First-principles data

Crystal  Case  Functional  Remark  Result
an O vacancy with 2 N in place of 2 O beside it near the interface of amorphous SiO2 on amorphous InGaZnO4  0.8 Å into the amorphous InGaZnO4 from interface 1  DFT-r2SCAN  one site in one model; one charge is only metastable; includes a wider rearrangement of the stack; an unsure charge correction; the same calculation in HSE06 missed its lab check  E(+4/+3) − EV, with EV of amorphous InGaZnO4 1.82 eV
vacant O site with 2 N occupying 2 adjacent O sites, near the amorphous Al2O3/amorphous InGaZnO4 interface  1.5 Å into the amorphous InGaZnO4 from interface 1  DFT-HSE06  one site in one model; one charge is only metastable; the glass itself may hold the carrier; this method missed its lab check  E(+2/+1) − EV, with EV of amorphous InGaZnO4 3.02 eV
near-interfacial H_i defect in an a-HfO2/a-InGaZnO4 stack  1.0 Å into the amorphous InGaZnO4 from interface 2, bonded to 1 O at charge +1, bonded to 1 Hf + 1 In at charge -1  HISS  one site in one model; one charge is only metastable; includes a wider rearrangement of the stack; the same calculation in HSE06 missed its lab check  E(+1/-1) − EV, with EV of amorphous InGaZnO4 4.54 eV